First-principles data

TaPd23Sb12Te12 [R3] | DFT-r2SCAN | net magnetic moment μ 0.00 μB per atom
CoScTe [F-43m] | r²SCAN+rVV10 | net magnetic moment μ 0.00 μB per atom
X1-Tb2SiO5 | DFT-r2SCAN (remark: 4f moments left out) | net magnetic moment μ 0.00 μB per atom
Ba2Hf7O16 [R-3] | r²SCAN0 | net magnetic moment μ 0.00 μB per atom
Ca5In2As6 [Pbam] | DFT-r2SCAN | net magnetic moment μ 0.00 μB per atom
CsTaS3 [P63mc] | r²SCAN+rVV10 | net magnetic moment μ 0.00 μB per atom
MgIn2S4 [Fd-3m] | DFT-r2SCAN | net magnetic moment μ 0.00 μB per atom
Zn4SeS3 [P-43m] | DFT-r2SCAN | net magnetic moment μ 0.00 μB per atom
Sc2Cu2In [P4/mbm] | DFT-r2SCAN | net magnetic moment μ 0.00 μB per atom
Ti4CN3 [R-3m] | r²SCAN+rVV10 | net magnetic moment μ 0.00 μB per atom
TmOs2Si2 [I4/mmm] | DFT-r2SCAN (remark: 4f moments left out) | net magnetic moment μ 0.00 μB per atom
Ti8In8ON3 [R-3m] | DFT-r2SCAN | net magnetic moment μ 0.00 μB per atom
CsHg4Ga5Se12 [P1] | r²SCAN+rVV10 | net magnetic moment μ 0.00 μB per atom
GaZr6N4 [Cmcm] | DFT-r2SCAN | net magnetic moment μ 0.00 μB per atom
LaSn2 [Cmmm] | DFT-r2SCAN | net magnetic moment μ 0.00 μB per atom
Rb2TiBr4F2 [I4/mmm] | HSE06+D3 | net magnetic moment μ 0.00 μB per atom
Hf2ZrFe9 [R-3m] | DFT-r2SCAN | net magnetic moment μ 1.50 μB per atom
triclinic BiNbO4 | DFT-r2SCAN | net magnetic moment μ 0.00 μB per atom
CoSbTe [P2/m] | r²SCAN+rVV10 | net magnetic moment μ 0.07 μB per atom
Ca6Mg2O [Fm-3m] | r²SCAN+rVV10 | net magnetic moment μ 0.00 μB per atom
Mg7FeV8O16 [P-1] | DFT-HSE06 (remark: the magnetic order is undecided) | net magnetic moment μ 0.12 μB per atom
double perovskite Ba2ZnMoO6 | DFT-HSE06 | net magnetic moment μ 0.00 μB per atom
CeAg2Si2 [I4/mmm] | DFT-r2SCAN (remark: the magnetic order is undecided) | net magnetic moment μ 0.00 μB per atom
Ag2SiP2 [I-42d] | DFT-HSE06 | net magnetic moment μ 0.00 μB per atom
TiTa2Se4 [C2/m] | r²SCAN+rVV10 (remark: the magnetic order is undecided) | net magnetic moment μ 0.19 μB per atom
cochromite (CoCr2O4) | r²SCAN+rVV10 | net magnetic moment μ 0.43 μB per atom; vs expt.: saturation moment per atom = 0.0257 μB (spinel, 0 K)
Mg2Al2Te2S3 [P-3m1] | r²SCAN+rVV10 | net magnetic moment μ 0.00 μB per atom
TiCrC2 [P63/mmc] | DFT-r2SCAN | net magnetic moment μ 0.00 μB per atom
Ag2SiS3 [P21/c] | r²SCAN+D4 | net magnetic moment μ 0.00 μB per atom
Pd8RhSe15 [P1] | r²SCAN+rVV10 | net magnetic moment μ 0.00 μB per atom
HgAu2SiSe2S2 [C2] | DFT-r2SCAN | net magnetic moment μ 0.00 μB per atom
Mg3In2S6 [C2/m] | DFT-r2SCAN | net magnetic moment μ 0.00 μB per atom